tungstia (P-42_1m), Cu at an interstitial site; r2SCAN with HSE06 band edges (remark: The perfect crystal gains by a distortion that a defect or a carrier set off in another calculation, so it is probably unstable at 0 K, and these numbers are for the undistorted form); (2+/1+) level's depth below the conduction band minimum: 0.42 eV; (1+/0) level relative to the valence band maximum: 2.47 eV
tetragonal BiOCl (P4/nmm), V on Bi's site; DD-RSH-CAM (remark: further charges may be stable); (0/1−) level's depth below the conduction band minimum: 0.77 eV